compound & method & nearest-neighbour distance to Ta at the preferred adsorption site [Å] & h$_{ad}$ at the global-minimum site (zero at the clean surface's outermost atom) [Å] & Bader charge at the most stable site [e] & abs(m$_s$) of the adatom from Hirshfeld partitioning, lowest-energy adsorption site [μB] \\
\hline
single adsorbed nickel atom on bare (0001)-oriented theta-TaN terminated by its tantalum plane & rev-vdW-DF2 & 2.49 & 1.81 & -0.56 & 0.00 \\